Computed values

[DFT-PBEsol] FePt4Co3 in P-4m2, +0.75% biaxial strain in the (001) plane: lattice constant a = 3.769 Å, lattice constant c = 7.379 Å, density = 16.05 g/cm³, mean distance to the nearest neighbour = 2.578 Å, shortest distance from Co to its first shell of neighbours = 2.542 Å, longest distance from Co to its first shell of neighbours = 2.715 Å
[PET-OMat-S (machine-learned potential)] Ta2NbAl9 in Fmmm, +1.6% [001] uniaxial strain: energy relative to the unstrained cell = 3.119 meV/atom, uniaxial stress, positive in tension = 3.905 GPa